Relaxed structures from a DFT study of these cases:
- an N vacancy with added 2 F near the interface of HfO2 on GaN(0001)
- an N vacancy near the interface of HfO2 on GaN(0001)

They can include metastable forms and reference structures, such as a clean host or a free molecule. Learned potentials proposed many of the starting structures, and made any amorphous part.

A periodic cell (F2Ga75H4Hf36N74O73, charge +1), relaxed in r2SCAN:
264
Lattice="11.4785 0 0 -0.4415 11.47 0 0.3635 -0.1144 23.3649" pbc="T T T"
N 6.721 0.422 0.073
N 0.58 1.613 0.145
N 8.926 2.603 0.065
N 5.761 3.401 0.069
N 2.56 4.001 0.144
N 4.88 6.394 0.137
N 10.271 7.868 0.083
N 0.998 10.26 0.112
N 10.965 4.729 0.161
N 1.849 7.042 0.205
N 7.017 8.632 0.204
N 4.168 9.349 0.204
N 3.654 0.995 0.314
N 8.011 5.633 0.258
N 9.333 10.935 0.304
Ga 4.361 4.58 0.736
Ga 0.554 8.443 0.716
Ga 8.837 9.077 0.697
Ga 2.8 10.607 0.746
Ga 8.482 0.847 0.784
Ga 5.383 1.637 0.841
Ga 10.713 2.915 0.798
Ga 7.533 3.789 0.777
Ga 1.242 5.272 0.829
Ga 9.83 6.116 0.825
Ga 5.848 10.082 0.832
Ga 2.243 2.215 0.898
Ga 3.565 7.626 0.928
Ga 6.642 6.855 0.95
Ga -0.334 11.406 0.96
N 8.458 0.758 2.746
N 7.557 3.81 2.749
N 4.429 4.57 2.725
N 0.502 8.394 2.717
N 8.877 9.136 2.705
N 2.723 10.676 2.74
N 5.362 1.538 2.78
N 2.257 2.252 2.83
N 10.662 2.994 2.779
N 1.339 5.316 2.787
N 9.76 6.098 2.778
N 6.659 6.853 2.848
N 3.571 7.624 2.848
N 5.822 9.975 2.784
N -0.385 11.421 2.86
Ga 6.698 0.275 3.415
Ga 3.598 0.979 3.411
Ga 8.885 2.53 3.404
Ga 5.779 3.327 3.392
Ga 2.682 4.052 3.403
Ga 11.059 4.792 3.406
Ga 8.006 5.578 3.429
Ga 4.886 6.323 3.423
Ga 1.781 7.104 3.406
Ga 10.206 7.893 3.37
Ga 7.128 8.666 3.401
Ga 4.052 9.434 3.391
Ga 0.971 10.15 3.405
Ga 9.303 10.908 3.399
Ga 0.49 1.744 3.462
N 5.773 3.298 5.348
N 10.182 7.872 5.338
N 4.033 9.416 5.342
N 6.68 0.237 5.359
N 3.579 0.981 5.37
N 0.481 1.746 5.407
N 8.867 2.515 5.369
N 2.683 4.046 5.364
N 11.058 4.798 5.374
N 7.987 5.574 5.38
N 4.905 6.325 5.362
N 1.793 7.099 5.389
N 7.114 8.639 5.363
N 0.933 10.157 5.361
N 9.312 10.913 5.358
Ga 3.604 7.629 5.929
Ga 8.444 0.72 6.001
Ga 5.352 1.505 5.979
Ga 2.253 2.26 6.004
Ga 10.627 3.016 6.023
Ga 7.537 3.787 6
Ga 4.445 4.555 5.998
Ga 1.343 5.29 5.983
Ga 9.749 6.094 6
Ga 6.662 6.858 6.003
Ga 0.446 8.392 5.973
Ga 8.873 9.141 6.022
Ga 5.794 9.92 5.984
Ga 2.694 10.661 5.997
Ga 11.076 11.421 6.007
N 5.353 1.487 7.923
N 4.428 4.554 7.947
N 3.609 7.619 7.882
N 0.431 8.366 7.944
N 5.78 9.905 7.932
N 2.672 10.637 7.95
N 8.443 0.688 7.952
N 2.25 2.27 7.962
N 10.623 3.003 7.988
N 7.519 3.774 7.959
N 1.329 5.302 7.988
N 9.728 6.086 7.96
N 6.643 6.856 7.969
N 8.878 9.133 7.986
N 11.078 11.414 7.968
Ga 1.82 7.12 8.261
Ga 3.586 0.966 8.526
Ga 6.668 0.204 8.577
Ga 0.495 1.719 8.597
Ga 8.833 2.471 8.564
Ga 5.734 3.271 8.583
Ga 2.688 4.051 8.62
Ga 11.01 4.803 8.612
Ga 7.962 5.567 8.576
Ga 4.874 6.321 8.587
Ga 7.101 8.654 8.608
Ga 4.03 9.395 8.573
Ga 0.904 10.131 8.613
Ga 10.162 7.843 8.665
Ga 9.329 10.907 8.655
F 2.106 7.447 10.142
N 3.608 0.94 10.438
N 6.67 0.195 10.518
N 8.776 2.425 10.522
N 5.683 3.27 10.53
N 7.905 5.546 10.525
N 4.042 9.416 10.538
N 0.52 1.712 10.57
N 2.674 4.067 10.596
N 10.887 4.736 10.578
N 4.834 6.3 10.56
N 10.12 7.807 10.641
N 7.081 8.672 10.555
N 0.889 10.068 10.564
N 9.348 10.906 10.632
Ga 7.46 3.741 11.045
Ga 2.348 2.2 11.102
Ga 10.546 2.905 11.05
Ga 6.636 6.884 11.082
Ga 2.665 10.661 11.1
Ga 8.397 0.638 11.199
Ga 5.349 1.463 11.151
Ga 3.741 7.688 11.218
Ga 1.149 4.974 11.277
Ga 9.598 6.048 11.345
Ga 8.819 9.135 11.344
Ga 5.773 9.956 11.263
Ga 11.117 11.399 11.311
Ga 4.438 4.527 11.361
Ga 0.312 8.383 11.361
O 0.983 6.624 12.02
O 5.424 1.29 12.949
O 2.6 2.04 12.936
O 10.456 2.605 12.885
O 7.456 3.65 12.909
F 1.058 4.061 12.915
O 6.4 6.966 12.91
H 8.816 9.187 12.899
O 2.622 10.846 12.899
O 3.417 7.715 13.048
O 8.283 0.592 13.125
O 8.999 6.106 13.149
O 5.675 9.938 13.123
O 0.38 0.108 13.161
O 4.649 4.468 13.223
O 0.535 8.782 13.172
Hf 0.788 2.062 13.852
Hf 8.761 2.46 13.941
Hf 1.547 7.122 13.898
Hf 6.847 5.304 14.05
Hf 3.96 0.807 14.104
Hf 5.167 8.141 14.205
Hf 1.231 10.288 14.408
O 0.046 5.928 14.632
Hf 6.955 11.043 14.679
O 5.19 6.268 14.863
O 8.822 4.177 15.031
O 6.874 8.968 14.976
O 1.916 0.852 15.149
Hf 9.577 6.245 15.071
Hf 4.097 4.546 15.216
O 3.112 10.483 15.225
O 1.494 3.251 15.297
O 2.558 5.947 15.286
O 10.414 1.918 15.409
O 1.455 8.309 15.53
O 5.654 0.319 15.552
O 7.778 1.685 15.594
O 4.17 2.421 15.565
O 6.088 4.119 15.699
O 7.628 6.427 15.728
O -0.114 10.227 15.889
O 8.584 10.676 15.915
O 4.282 8.397 16.142
Hf 0.793 4.863 16.244
O 9.785 7.96 16.259
Hf 10.682 0.222 16.669
Hf 6.06 2.135 16.742
Hf 7.825 8.698 16.699
O 10.075 5.241 16.777
Hf 2.522 2.075 16.934
Hf 9.383 3.161 16.902
Hf 4.253 10.386 16.872
Hf 2.935 7.155 17.016
O 2.606 4.227 17.124
O 4.574 5.636 17.155
Hf 0.052 8.629 17.231
O 6.309 10.082 17.152
O 0.846 6.532 17.421
Hf 6.678 5.452 17.452
O 0.857 1.225 17.62
O 7.527 3.469 17.587
O 11.422 3.68 17.655
O 3.541 0.424 17.756
O 2.075 8.89 17.924
O 6.788 7.461 18.008
O 9.811 1.5 18.055
O 4.403 2.719 18.185
O 10.65 10.241 18.214
O 6.158 0.835 18.321
O 8.502 5.856 18.688
O 8.264 9.454 18.681
Hf 3.74 4.603 18.835
Hf 10.48 5.615 18.795
O 4.488 9.826 18.876
O 3.118 6.645 19.009
O 10.708 7.635 19.093
Hf 11.533 2.32 19.219
O 5.799 4.854 19.242
Hf 6.461 10.486 19.171
O 2.013 3.177 19.385
Hf 4.375 1.014 19.648
O 10.048 3.766 19.619
Hf 7.931 7.515 19.791
Hf 2.923 8.899 19.753
Hf 9.71 10.448 19.959
O 11.46 0.573 20.318
O 8.421 0.133 20.408
O 2.487 10.707 20.433
O 6.513 8.897 20.495
O 5.574 2.437 20.705
O 5.8 0 20.75
O 1.482 7.934 20.918
O 3.862 4.674 20.99
O 1.257 5.261 21.011
O 9.97 5.95 20.997
O 9.135 8.679 20.971
O 4.083 7.863 21.084
O 2.885 1.554 21.167
O 7.92 3.415 21.248
Hf 6.11 4.352 21.167
O 6.889 6.4 21.2
O 11.24 9.835 21.214
O 11.584 2.875 21.302
Hf 10.948 7.781 21.275
Hf 7.157 1.305 21.484
Hf 2.041 3.397 21.494
Hf 1.482 -0.064 21.598
Hf 2.705 6.436 21.553
Hf 9.938 3.98 21.655
Hf 5.801 8.006 22.099
H 8.242 5.765 22.636
H 3.984 0.994 22.663
H 9.789 10.845 22.656

A periodic cell (F2Ga75H4Hf36N74O73, charge +1), relaxed in r2SCAN:
264
Lattice="11.4785 0 0 -0.4415 11.47 0 0.3635 -0.1144 23.3649" pbc="T T T"
N 6.722 0.42 0.074
N 0.583 1.609 0.143
N 8.925 2.6 0.063
N 5.764 3.393 0.067
N 2.562 3.996 0.145
N 4.883 6.389 0.134
N 10.271 7.865 0.087
N 1 10.257 0.112
N 10.968 4.725 0.161
N 1.85 7.039 0.195
N 7.016 8.629 0.204
N 4.17 9.346 0.205
N 3.655 0.991 0.314
N 8.012 5.63 0.259
N 9.335 10.932 0.308
Ga 4.364 4.575 0.732
Ga 0.558 8.439 0.714
Ga 8.837 9.074 0.7
Ga 2.801 10.603 0.745
Ga 8.483 0.845 0.785
Ga 5.385 1.632 0.844
Ga 10.713 2.912 0.796
Ga 7.534 3.787 0.778
Ga 1.246 5.271 0.826
Ga 9.832 6.112 0.826
Ga 5.85 10.079 0.831
Ga 2.245 2.212 0.898
Ga 6.643 6.852 0.949
Ga 3.565 7.62 0.923
Ga -0.331 11.402 0.962
N 8.463 0.758 2.747
N 7.564 3.809 2.75
N 4.437 4.568 2.723
N 0.508 8.392 2.717
N 8.882 9.134 2.708
N 2.727 10.674 2.74
N 5.366 1.537 2.782
N 2.261 2.25 2.83
N 10.667 2.992 2.778
N 1.346 5.315 2.785
N 9.766 6.097 2.78
N 6.665 6.851 2.847
N 3.577 7.621 2.844
N 5.827 9.974 2.784
N -0.38 11.419 2.862
Ga 6.703 0.274 3.416
Ga 3.603 0.977 3.411
Ga 8.891 2.53 3.405
Ga 5.786 3.326 3.393
Ga 2.689 4.05 3.4
Ga 11.066 4.79 3.405
Ga 8.013 5.577 3.431
Ga 4.892 6.321 3.421
Ga 1.787 7.103 3.406
Ga 10.212 7.89 3.373
Ga 7.132 8.664 3.401
Ga 4.056 9.432 3.388
Ga 0.977 10.147 3.406
Ga 9.307 10.908 3.399
Ga 0.495 1.743 3.463
N 10.192 7.871 5.344
N 4.04 9.418 5.34
N 6.688 0.239 5.361
N 3.586 0.98 5.37
N 0.487 1.746 5.408
N 8.878 2.517 5.371
N 5.785 3.299 5.351
N 2.694 4.045 5.361
N 11.069 4.798 5.373
N 8 5.574 5.384
N 4.915 6.326 5.36
N 1.803 7.099 5.389
N 7.12 8.639 5.362
N 0.94 10.154 5.364
N 9.318 10.914 5.358
Ga 3.615 7.63 5.928
Ga 8.452 0.724 6.003
Ga 5.358 1.506 5.979
Ga 2.261 2.26 6.002
Ga 10.637 3.02 6.027
Ga 7.55 3.788 6.005
Ga 4.455 4.556 5.997
Ga 1.355 5.289 5.98
Ga 9.763 6.092 6.009
Ga 6.673 6.857 6.004
Ga 0.457 8.388 5.979
Ga 8.879 9.141 6.018
Ga 5.801 9.921 5.982
Ga 2.702 10.662 5.996
Ga 11.082 11.42 6.003
N 5.358 1.491 7.925
N 4.443 4.556 7.946
N 3.627 7.624 7.879
N 5.787 9.911 7.93
N 8.453 0.699 7.957
N 2.256 2.269 7.959
N 10.64 3.012 7.996
N 7.539 3.777 7.965
N 1.35 5.299 7.978
N 9.753 6.082 7.974
N 6.659 6.856 7.969
N 0.447 8.36 7.959
N 8.882 9.137 7.979
N 2.679 10.643 7.952
N 11.084 11.411 7.964
Ga 1.841 7.114 8.263
Ga 3.591 0.971 8.531
Ga 6.675 0.211 8.572
Ga 0.502 1.716 8.593
Ga 8.856 2.479 8.574
Ga 5.751 3.275 8.578
Ga 2.703 4.046 8.615
Ga 11.046 4.808 8.631
Ga 7.981 5.572 8.585
Ga 4.892 6.322 8.591
Ga 7.105 8.657 8.604
Ga 4.036 9.4 8.57
Ga 0.911 10.131 8.609
Ga 9.334 10.909 8.649
Ga 10.163 7.851 8.67
F 2.199 7.252 10.148
N 3.602 0.954 10.447
N 6.676 0.208 10.516
N 8.822 2.441 10.543
N 5.714 3.274 10.521
N 7.942 5.554 10.534
N 7.062 8.683 10.549
N 4.032 9.422 10.537
N 0.522 1.699 10.564
N 2.699 4.066 10.59
N 10.971 4.748 10.62
N 4.875 6.297 10.565
N 10.07 7.845 10.633
N 0.89 10.07 10.56
N 9.348 10.913 10.623
Ga 7.489 3.75 11.044
Ga 5.351 1.476 11.136
Ga 2.33 2.208 11.111
Ga 10.598 2.928 11.06
Ga 6.665 6.889 11.095
Ga 2.661 10.668 11.103
Ga 8.407 0.652 11.184
Ga 3.775 7.686 11.214
Ga 1.256 5.091 11.284
Ga 8.786 9.154 11.341
Ga 5.767 9.968 11.258
Ga 11.114 11.397 11.308
Ga 4.473 4.526 11.364
Ga 9.643 6.068 11.36
Ga 0.239 8.447 11.386
O 0.805 6.73 11.952
O 5.384 1.32 12.935
O 10.609 2.788 12.933
O 7.516 3.654 12.902
O 6.392 7.004 12.922
H 8.775 9.226 12.896
O 2.567 10.909 12.893
O 2.477 2.134 12.955
O 3.395 7.732 13.031
O 8.323 0.625 13.111
F 2.042 4.987 13.078
O 9.003 6.118 13.146
O 5.671 9.972 13.116
O 0.335 0.037 13.175
O 4.838 4.459 13.212
O 0.537 8.764 13.205
Hf 1.533 7.019 13.839
Hf 8.826 2.484 13.922
Hf 0.74 1.907 13.956
Hf 6.781 5.295 14.013
Hf 3.959 0.806 14.112
Hf 5.13 8.17 14.213
Hf 1.276 10.196 14.441
O 0.008 5.894 14.635
Hf 6.969 11.065 14.658
O 5.12 6.288 14.841
O 8.842 4.156 15.046
O 6.841 8.993 14.979
Hf 9.541 6.227 15.074
O 1.963 0.788 15.194
O 1.458 3.257 15.244
Hf 4.055 4.562 15.184
O 3.201 10.416 15.163
O 10.43 1.854 15.396
O 2.53 5.957 15.371
O 5.665 0.343 15.538
O 4.15 2.431 15.545
O 1.472 8.258 15.52
O 7.792 1.713 15.564
O 6.055 4.136 15.702
O 7.584 6.42 15.712
O -0.095 10.209 15.897
O 8.577 10.671 15.903
Hf 0.78 4.851 16.247
O 4.301 8.394 16.194
O 9.759 7.951 16.257
Hf 10.672 0.178 16.702
Hf 6.055 2.151 16.726
Hf 7.805 8.694 16.692
O 10.042 5.231 16.797
Hf 2.523 2.059 16.937
Hf 9.368 3.143 16.903
Hf 4.284 10.395 16.873
Hf 2.924 7.171 17.019
O 2.585 4.185 17.122
O 4.549 5.621 17.146
Hf 0.035 8.596 17.232
O 6.316 10.096 17.163
Hf 6.661 5.454 17.445
O 0.795 6.511 17.458
O 0.853 1.209 17.618
O 7.515 3.467 17.582
O 11.402 3.639 17.624
O 3.539 0.411 17.739
O 2.037 8.883 17.939
O 6.779 7.463 18.005
O 9.796 1.478 18.055
O 4.39 2.706 18.178
O 10.643 10.219 18.222
O 6.147 0.835 18.304
O 8.477 5.847 18.699
O 8.259 9.454 18.682
Hf 3.721 4.598 18.825
Hf 10.465 5.62 18.791
O 4.48 9.833 18.877
O 3.101 6.632 19.019
O 10.649 7.641 19.1
Hf 11.531 2.316 19.215
O 5.781 4.848 19.234
Hf 6.46 10.49 19.182
O 1.996 3.177 19.387
Hf 4.377 1.013 19.643
O 10.052 3.766 19.613
Hf 7.936 7.518 19.784
Hf 2.911 8.907 19.753
Hf 9.702 10.444 19.969
O 11.457 0.566 20.311
O 8.416 0.136 20.413
O 2.482 10.71 20.436
O 6.507 8.897 20.492
O 5.572 2.438 20.698
O 5.8 0.006 20.75
O 1.464 7.93 20.906
O 3.853 4.669 20.985
O 1.245 5.253 21.018
O 9.961 5.948 21.004
O 9.121 8.685 20.991
O 4.074 7.872 21.085
O 2.883 1.556 21.161
O 7.917 3.417 21.243
Hf 6.103 4.357 21.155
O 6.883 6.4 21.191
O 11.234 9.836 21.222
O 11.576 2.864 21.302
Hf 10.934 7.781 21.283
Hf 7.155 1.315 21.49
Hf 2.033 3.394 21.5
Hf 2.697 6.434 21.533
Hf 1.476 -0.06 21.6
Hf 9.937 3.978 21.652
Hf 5.798 8.003 22.094
H 8.246 5.76 22.636
H 3.987 0.99 22.663
H 9.791 10.839 22.661

A periodic cell (F2Ga75H4Hf36N74O73, net moment 1 μB), relaxed in r2SCAN:
264
Lattice="11.4785 0 0 -0.4415 11.47 0 0.3635 -0.1144 23.3649" pbc="T T T"
N 6.708 0.439 0.065
N 0.57 1.632 0.127
N 8.907 2.617 0.05
N 5.745 3.423 0.059
N 2.545 4.021 0.14
N 10.945 4.745 0.147
N 4.864 6.412 0.126
N 10.259 7.882 0.07
N 0.985 10.278 0.104
N 1.835 7.058 0.2
N 7.004 8.646 0.198
N 4.155 9.364 0.189
N 3.64 1.012 0.304
N 7.993 5.65 0.252
N 9.317 10.952 0.291
Ga 4.345 4.599 0.736
Ga 0.539 8.46 0.714
Ga 8.824 9.092 0.691
Ga 2.787 10.622 0.742
Ga 8.466 0.864 0.784
Ga 5.37 1.655 0.833
Ga 10.693 2.931 0.789
Ga 7.518 3.806 0.775
Ga 1.222 5.29 0.825
Ga 9.812 6.133 0.819
Ga 5.832 10.098 0.829
Ga 2.229 2.233 0.894
Ga 3.549 7.644 0.926
Ga -0.351 11.426 0.947
Ga 6.626 6.87 0.953
N 8.434 0.776 2.741
N 7.536 3.828 2.744
N 4.408 4.59 2.721
N 0.478 8.413 2.71
N 8.85 9.154 2.696
N 2.705 10.69 2.731
N 5.342 1.556 2.771
N 2.236 2.269 2.822
N 10.638 3.013 2.766
N 1.315 5.333 2.78
N 9.735 6.115 2.769
N 6.634 6.87 2.848
N 3.548 7.64 2.841
N 5.797 9.99 2.779
N 11.068 11.441 2.845
Ga 6.673 0.289 3.416
Ga 3.579 0.994 3.405
Ga 8.863 2.548 3.405
Ga 5.758 3.344 3.391
Ga 2.66 4.07 3.403
Ga 11.035 4.81 3.405
Ga 7.982 5.596 3.433
Ga 4.86 6.342 3.432
Ga 1.757 7.122 3.405
Ga 10.179 7.91 3.365
Ga 7.102 8.683 3.406
Ga 4.027 9.446 3.397
Ga 0.949 10.171 3.396
Ga 9.278 10.925 3.393
Ga 0.465 1.765 3.454
N 5.749 3.313 5.344
N 10.143 7.89 5.329
N 4.001 9.418 5.347
N 0.904 10.185 5.348
N 9.278 10.93 5.349
N 6.649 0.245 5.361
N 3.556 0.991 5.36
N 0.449 1.771 5.394
N 8.842 2.532 5.368
N 2.657 4.062 5.361
N 11.03 4.819 5.37
N 7.956 5.593 5.384
N 4.869 6.346 5.371
N 1.758 7.118 5.383
N 7.077 8.654 5.367
Ga 11.481 -0.022 5.99
Ga 8.411 0.737 6.003
Ga 5.326 1.52 5.978
Ga 2.227 2.269 5.991
Ga 10.599 3.042 6.029
Ga 7.511 3.805 6.003
Ga 4.421 4.57 6.001
Ga 1.317 5.309 5.987
Ga 9.721 6.112 6.003
Ga 6.626 6.873 6.018
Ga 3.559 7.637 5.958
Ga 0.408 8.418 5.953
Ga 8.835 9.159 6.02
Ga 5.754 9.93 6.001
Ga 2.671 10.672 5.994
N 11.466 -0.014 7.946
N 5.328 1.499 7.921
N 2.222 2.263 7.942
N 4.409 4.563 7.945
N 3.536 7.614 7.926
N 0.371 8.416 7.911
N 2.65 10.64 7.945
N 8.401 0.709 7.957
N 10.595 3.042 8.001
N 7.495 3.793 7.96
N 1.308 5.314 7.996
N 9.7 6.105 7.971
N 6.593 6.868 7.987
N 8.826 9.157 7.987
N 5.721 9.907 7.953
Ga 1.734 7.148 8.284
Ga 3.565 0.967 8.516
Ga 6.628 0.207 8.585
Ga 0.463 1.751 8.591
Ga 8.808 2.492 8.568
Ga 5.713 3.281 8.584
Ga 2.674 4.036 8.6
Ga 11 4.84 8.638
Ga 7.928 5.587 8.582
Ga 4.819 6.328 8.626
Ga 10.118 7.873 8.646
Ga 7.054 8.666 8.621
Ga 3.976 9.374 8.627
Ga 0.864 10.188 8.564
Ga 9.288 10.93 8.65
F 1.664 7.609 10.174
N 3.615 0.908 10.428
N 6.634 0.169 10.53
N 8.775 2.452 10.528
N 5.688 3.266 10.53
N 2.716 3.954 10.548
N 7.888 5.57 10.536
N 0.845 10.236 10.511
N 0.492 1.766 10.565
N 10.948 4.831 10.642
N 4.773 6.297 10.602
N 10.098 7.844 10.645
N 7.039 8.677 10.57
N 3.949 9.302 10.599
N 9.309 10.927 10.631
Ga 7.451 3.757 11.046
Ga 5.338 1.463 11.144
Ga 2.346 2.149 11.089
Ga 10.542 2.974 11.066
Ga 6.573 6.89 11.084
Ga 2.653 10.648 11.09
Ga 8.359 0.655 11.198
Ga 0.239 8.608 11.224
Ga 11.498 0.019 11.298
Ga 1.264 4.915 11.273
Ga 5.696 9.922 11.289
Ga 4.421 4.505 11.361
Ga 9.572 6.087 11.357
Ga 3.542 7.547 11.385
Ga 8.763 9.163 11.353
O 2.095 6.305 12.082
O 5.415 1.306 12.946
O 2.592 2.019 12.933
O 10.435 2.553 12.878
O 7.458 3.655 12.914
F 0.987 3.979 12.884
O 6.406 6.971 12.923
H 8.803 9.214 12.908
O 2.608 10.854 12.892
O 0.609 8.648 13.029
O 8.272 0.603 13.13
O 0.369 0.068 13.154
O 4.673 4.454 13.232
O 8.971 6.122 13.164
O 3.48 7.986 13.242
O 5.72 9.969 13.16
Hf 0.775 2.027 13.847
Hf 8.754 2.463 13.939
Hf 1.629 7.089 13.882
Hf 3.959 0.806 14.095
Hf 6.864 5.311 14.05
Hf 5.225 8.149 14.243
Hf 1.266 10.239 14.377
O 0.07 5.927 14.556
Hf 6.974 11.044 14.684
O 5.207 6.258 14.883
O 8.845 4.181 15.027
O 6.952 8.983 14.985
O 1.902 0.82 15.146
Hf 9.596 6.254 15.065
Hf 4.118 4.534 15.2
O 3.119 10.494 15.232
O 1.508 3.237 15.275
O 2.578 5.933 15.308
O 10.434 1.915 15.403
O 1.493 8.322 15.499
O 5.675 0.325 15.556
O 7.801 1.699 15.617
O 4.18 2.41 15.562
O 6.1 4.111 15.71
O 7.651 6.421 15.737
O -0.1 10.208 15.852
O 8.615 10.692 15.938
Hf 0.81 4.856 16.214
O 4.323 8.406 16.188
O 9.809 7.96 16.254
Hf 10.721 0.221 16.653
Hf 6.075 2.136 16.744
Hf 7.86 8.709 16.719
O 10.107 5.246 16.756
Hf 2.533 2.066 16.919
Hf 9.392 3.156 16.895
Hf 4.271 10.395 16.873
Hf 2.965 7.153 17.017
O 2.603 4.206 17.121
O 4.574 5.629 17.164
Hf 0.084 8.63 17.212
O 6.33 10.091 17.159
O 0.862 6.535 17.383
Hf 6.682 5.456 17.453
O 0.88 1.225 17.633
O 7.542 3.478 17.595
O 11.435 3.675 17.632
O 3.548 0.42 17.758
O 2.09 8.89 17.919
O 9.831 1.497 18.044
O 6.797 7.466 18.014
O 4.393 2.711 18.192
O 10.678 10.239 18.199
O 6.168 0.842 18.326
O 8.52 5.872 18.662
O 8.282 9.459 18.686
Hf 3.734 4.596 18.835
Hf 10.495 5.628 18.772
O 4.496 9.846 18.883
O 3.113 6.641 19.007
O 10.749 7.638 19.081
Hf 11.538 2.334 19.212
O 5.799 4.85 19.243
Hf 6.475 10.49 19.176
O 1.994 3.226 19.4
Hf 4.381 1.003 19.649
O 10.053 3.784 19.599
Hf 7.936 7.507 19.803
Hf 2.928 8.908 19.75
Hf 9.728 10.454 19.944
O 11.467 0.583 20.31
O 8.434 0.138 20.405
O 2.503 10.716 20.439
O 6.523 8.898 20.494
O 5.572 2.435 20.709
O 5.814 0.001 20.753
O 1.495 7.949 20.918
O 3.854 4.678 20.989
O 1.242 5.287 21.034
O 9.95 5.97 20.976
O 9.15 8.683 20.958
O 2.872 1.571 21.145
O 4.089 7.865 21.068
O 7.916 3.427 21.233
Hf 6.098 4.353 21.173
O 6.885 6.401 21.199
O 11.253 9.84 21.195
O 11.564 2.888 21.294
Hf 10.96 7.783 21.267
Hf 7.166 1.313 21.48
Hf 2.02 3.41 21.503
Hf 1.484 -0.053 21.593
Hf 9.927 3.999 21.642
Hf 2.71 6.444 21.558
Hf 5.794 8.019 22.101
H 8.219 5.78 22.631
H 9.761 10.869 22.642
H 3.972 1.012 22.653
